First-principles data

We ran r²SCAN+rVV10 on a supported Pt_4 cluster on bare TiC(100) (lowest in energy among the heaped or upright isomers) and found that its min. d(Pt–Pt), intracluster is 2.56 angstrom, its minimum distance to surface C atoms is 1.93 angstrom, its qB(cluster) is -1.24 e, its sum of the Hirshfeld spin moments of the cluster atoms is 0.0 μB and its cluster–substrate binding energy excluding the relaxation of the detached cluster (positive = bound) is 11.01 eV.